Computed values

r²SCAN gives an O atom (bonded to 3 Ga; 3.11 Å from the defect) at an O vacancy holding two H (charge 0; as two H on metals; the missing O was bonded to 2 Ga and 1 Zn; nearest metals Ga at 1.8 Å, Ga at 1.9 Å, Zn at 2.4 Å, Zn at 2.6 Å and Ga at 3.4 Å) in Ga-Zn-O in the amorphous phase (Ga:Zn at. ratio 1:1) (remark: such values missed their lab check; a learned potential made the glass; includes a lasting rearrangement of the glass) a quadrupole coupling C_Q of ¹⁷O of 5.07 MHz and a field-gradient asymmetry η of 0.47. ωB97X-D3(BJ) gives the exit-channel complex of the protolysis RuO(OH)2F2(g) + H2O(g) → RuO(OH)3F(g) + HF(g) (singlet) a H-F distance (bond that the reaction forms) of 0.95 Å and a H-F Mayer bond order (bond that the reaction forms) of 0.89. r²SCAN with HSE06 band edges predicts that a Na-on-Ba substitution (Na_Ba) in rhombohedral BaTiO3 (R3m) (in the growth that favours it most, with chemical potentials relative to the elements of -2.38 eV for Na and -5.73 eV for Ba) (remark: not checked against measurements) has a formation energy with Fermi level at valence band top (charge +1) of 1.17 eV, a formation energy with Fermi level at valence band top (charge -1) of 2.46 eV and a formation energy with Fermi level in mid gap of 0.49 eV. ωB97M-V//r²SCAN+rVV10 predicts that the etch step (*O)2(*S)SiF + HF(g) + NH3(g) → (*O)(*S)SiF2 + *OH + NH3(g) (HF breaking the Si-O back bond, with NH3 as the proton's relay; S in place of one of the site's O neighbours) on α-cristobalite SiO2(101) with 4.9 ≡Si-OH per nm² (one OH per surface Si bearing it) (1.63 nm² cell) (remark: r2SCAN+rVV10 missed its lab check on barriers; a higher saddle may lie on the way; the product is barely a minimum; the saddle covers only a later part of the step; the saddle covers only part of the step) has a reverse barrier (from the adsorbed products) of 0.02 eV. rev-vdW-DF2 gives Zr(CH3C(CH2)CH3)I3 adsorbed on Al-terminated D023-ZrAl3(110) a shortest bond from adsorbate Zr to surface Al of 2.89 Å, a shortest bond from adsorbate Zr to surface Zr of 3.05 Å, a shortest bond from adsorbate C to surface Al of 2.08 Å, a shortest bond from adsorbate I to surface Al of 2.77 Å, a Zr-C bond length within the adsorbate of 2.35 Å and a longest Zr-H bond length within the adsorbate of 2.36 Å. r²SCAN+rVV10 + harmonic transition-state theory on rescaled r²SCAN geometries and vibrations gives interstitial Cl (Cl_i) diffusion in N1 Ti2 (P42/mnm) (at rest Cl takes a site of N and pushes that atom out, in the fastest direction, along [001]) (remark: not checked against measurements; the lowest interstitial has a host atom off its site, which may take a high barrier to reach; in the undisturbed crystal it would dissolve less, bind to vacancies more strongly and perhaps move faster; one saddle of the network is mostly a move of host atoms, with an assumed prefactor; reaching this path from the most stable site may cost more) a log10 of the diffusivity in m²/s (100 °C) of -10.6, a log10 of the diffusivity in m²/s (400 °C) of -9.2, a log10 of the diffusivity in m²/s (800 °C) of -8.5, an activation energy of diffusion (Arrhenius slope at 400 °C) of 0.24 eV and a log10 of the diffusion prefactor D0 in m²/s (400 °C) of -7.4. optB88-vdW//rev-vdW-DF2 predicts that adsorbed HCl on Ru(0001) with preadsorbed Cl at 5.9 atoms/nm² (1.02 nm² cell) (remark: the same calculation in rev-vdW-DF2 missed its lab check on clean surfaces) has an adsorption energy (negative if bound) of -0.62 eV. r²SCAN+rVV10//rev-vdW-DF2 predicts that SiH3SiHSiH3 adsorbed on Si-terminated TaSi2(10-12) precovered with 15.7 F per nm² (1.53 nm² cell) (remark: the same calculation in rev-vdW-DF2 missed its lab check on clean surfaces; the surface itself rearranges; the layer rearranges into a lower form than its reference; the search may have missed a lower arrangement of the layer; may include a further rebuilding of the surface) has a formation energy (against SiH4(g) and H2(g)) of 0.18 eV. optB86b-vdW on r²SCAN geometries gives Au migration by the vacancy mechanism in Ti2AlC (P63/mmc) (on Al's site, paired with a vacancy of Al) (remark: the same calculation in r2SCAN missed its lab check) an activation energy of diffusion at a fixed vacancy concentration of 0.68 eV. DD-r²SCAN gives B on Ga's site next to interstitial Be in wurtzite GaN (P63mc) (in its lowest form at each charge) (remark: not checked against measurements) a transition level above valence band (+2/0) of 3.16 eV, a pressure coefficient of the transition level's height above the valence band (+2/0) of 16 meV/GPa and a pressure coefficient of the transition level's depth below the conduction band (+2/0) of 21 meV/GPa. rev-vdW-DF2//r²SCAN+rVV10 predicts that the reaction GaBr2* + F* → GaFBr2(g) at the added Ga atom (originally bonded to 6 F) on GaF3(01-12) with a single extra GaF3 formula unit (2.01 nm² cell) (remark: not checked against measurements; a state may be metastable) has a desorption energy of the etch product of 1.94 eV. r²SCAN predicts that interstitial Cu in amorphous Ta2N (relaxed from the largest voids, mean over sites) (remark: this method missed its lab check; a learned potential made the glass; an estimate, as the glass settled further at some sites; single hops understate the barrier to diffusion) has a solution energy at the easiest hop's saddle (against bulk Cu) of 1.92 eV. PBEsol on HSE06 geometries gives a Rh-on-In substitution (Rh_In) in bixbyite In2O3 (charge +1, spin 1/2, on the In site with 6 O at a mean 2.18 Å, about Ci symmetry, nucleus: Rh with 6 O at 1.99 to 2.05 Å, part of the defect and with the most spin) a net spin on the atom (in its Voronoi cell) of 0.595 electrons. HSE gives Si on Hf's site near the interface of Hf0.5Zr0.5O2/SiO2 on Si(001) (0.7 Å into the amorphous Hf0.5Zr0.5O2 from interface 2, the first interface of SiO2 with Hf0.5Zr0.5O2, at a site bonded to 6 O) (remark: one site in one model) a net spin moment (charge state 0) of 0.00 μB, a length of the Si atom's shortest bond, to O (charge state 0) of 1.629 Å and an intrinsic atomic orbital (IAO) charge of the Si atom (charge state 0) of 1.75 e. DD-r²SCAN gives the Ge–Li complex (Ge_Al–Li_Al) in Al1 N1 (in its lowest form at each charge) (remark: the spin is unsure; not checked against measurements) a relaxation volume (charge +1, Fermi level at the valence band top) of 4.8 Å³, a relaxation volume (charge +1, Fermi level at the conduction band bottom) of 11.8 Å³, a slope of the formation energy with tensile biaxial strain in the (001) plane (charge +1, Fermi level at the valence band top) of -12 meV/%, a slope of the formation energy with tensile strain under uniaxial stress along [100] (charge +1, Fermi level at the valence band top, minimum over orientations) of -22 meV/% and a slope of the formation energy with tensile strain under uniaxial stress along [100] (charge +1, Fermi level at the valence band top, maximum over orientations) of 14 meV/%. r²SCAN on HSE06 geometries predicts that the Ca–W complex (Ca_Hf–W_Hf) in monoclinic HfO2 (P21/c) (charge +1, spin 1/2, about C1 symmetry, nucleus: O with 3 Hf at 2.04 to 2.19 Å, 2.8 Å from the atom with the most spin) (remark: this charge is never the stable one) has a net spin on the atom (in its Voronoi cell) of 0.054 electrons. r²SCAN gives C_Si at the coincidence interface of tetragonal MoSi2(110) with 3C-SiC(111) terminated by Si (one solute atom per 0.71 nm², matched at 4:9 surface cells, rotated by 0.1°, SiC strained by -2% and -2.3%) (remark: this method missed its lab check; an idealized interface, with no sites tried inside the SiC; a lower, rearranged form isn't counted; includes a transfer of charge that parted faces wouldn't have) a Rice-Wang change in the work of separation per solute atom (negative if embrittling) (solute on the SiC fracture surface) of -0.45 eV and a change in the work of separation per area (solute on the SiC fracture surface) of -0.10 J/m². HSE06 on r²SCAN geometries gives an O atom (bonded to 2 In and 2 Zn at 2.00 to 2.33 Å) in a-InGaZnO (In:Ga:Zn = 1:2:1) (defect-free, quenched sample 6) (remark: such values missed their lab check; a learned potential made the glass) a quadrupole coupling C_Q of ¹⁷O of 1.81 MHz. r²SCAN predicts that an extra Mo atom in amorphous Sc2O3 (charge +2, Fermi level at mid-gap, mean over cells' lowest sites) (remark: not checked against measurements; a learned potential made the glass; charge or spin leaves the guest in some cells) has a solution energy (against bulk Mo) of 0.96 eV and a solution energy (against a free Mo atom) of -4.66 eV. G0W0@ωB97X-D3(BJ)//ωB97X-D3(BJ) predicts that gaseous aniline (remark: not checked against measurements) has a binding energy of occupied level 14 (counted from the highest, with levels of like energy grouped) of 23.0 eV, a binding energy of occupied level 15 (counted from the highest, with levels of like energy grouped) of 23.4 eV, a binding energy of occupied level 16 (counted from the highest, with levels of like energy grouped) of 25.9 eV and a binding energy of occupied level 17 (counted from the highest, with levels of like energy grouped) of 28.5 eV. r²SCAN predicts that O-deficient site (V_O) with added N close to the a-HfO2/a-In3GaZn2O8 interface (0.5 Å into the amorphous In3GaZn2O8 from interface 2) (remark: one site in one model; a metastable level in HSE06; the glass itself may hold the carrier; includes a wider rearrangement of the stack; the same calculation in HSE06 missed its lab check) has a transition level above valence band of amorphous In3GaZn2O8 (+4/+3) of 0.99 eV. HSE06-D3(BJ)//r²SCAN+rVV10 predicts that the reaction PH3(g) → PH2* + H* (dissociative adsorption; PH2 goes to the Ga atom and H to the Bi atom) at two bonded surface atoms (bare Ga and bare Bi) on clean GaAs(110) surface (1.35 nm² cell) (remark: r2SCAN+rVV10 missed its lab check on barriers; a higher saddle may lie on the way) has an activation barrier (from the adsorbed state) of 1.68 eV, a transition-state energy (relative to the separated reactants) of 0.74 eV and a reverse barrier of 0.74 eV. r²SCAN gives an O atom (bonded to 1 In, 1 Ga and 1 Zn; 2.91 Å from the defect) at an O vacancy holding one H (charge -1; as H on metal; the missing O was bonded to 1 In, 1 Ga and 1 Zn; nearest metals Ga at 1.7 Å, In at 2.2 Å, Zn at 2.4 Å, Zn at 3.1 Å and Zn at 3.2 Å) in a-InGaZnO (In:Ga:Zn = 1:1:2) (remark: such values missed their lab check; a learned potential made the glass; it may ionize in a larger cell; metals trap two of the electrons, and in HSE06 such forms are almost never as stable as charge +1) a quadrupole coupling C_Q of ¹⁷O of 5.58 MHz and a field-gradient asymmetry η of 0.57. r²SCAN ΔSCF on r²SCAN+rVV10 geometries gives a Si atom (bonded to 2 H and 2 I, and to 2 O of the surface) of intact adsorbed SiH2I2 on hydroxylated monoclinic ZrO2(-111), with 4.5 bridging OH per nm² (coverage 0.75 per nm²) (remark: its lab check passed, but had no case like this; at best metastable, as a reacted form is lower; a bond of the surface opens) a core-level Si 2p3/2 binding energy (from the vacuum level of the adsorbate-free surface, calibrated to one measured line) of 105.97 eV.